Ba2IrZn3Sn4 (P-4m2) | r2SCAN meta-GGA | width of hyperbolic range: 0.00 eV | mean interband ε2 from 800 to 2500 nm: 33
GdNi4As2 (P42/mnm), 155Gd Mössbauer spectrum | r2SCAN meta-GGA | isomer shift against a source in SmPd3 (Gd): 0.55 mm/s | quadrupole coupling (Gd): -2.33 mm/s | field gradient Vzz (Gd): -5.30 ×10²¹ V/m² | field gradient's asymmetry (Gd): 0.42
Tl2TiBr2F4 (I4/mmm) | r²SCAN + SOC | valence spin splitting: 0.00 meV | valence spin splitting coefficient α: 0.00 eV Å | conduction spin splitting: 0.00 meV | conduction spin splitting coefficient α: 0.00 eV Å
BiSc3(BO3)4 (R32) | r2SCAN meta-GGA | electrons per atom (filled shells, Bi 6s): 1.9 | band centre from the valence band top (filled shells, Bi 6s): -8.40 eV | electrons per atom (filled shells, Bi 6p): 1.2 | band centre from the valence band top (filled shells, Bi 6p): -3.90 eV | electrons per atom (filled shells, Sc 3d): 1.1 | band centre from the valence band top (filled shells, Sc 3d): -3.30 eV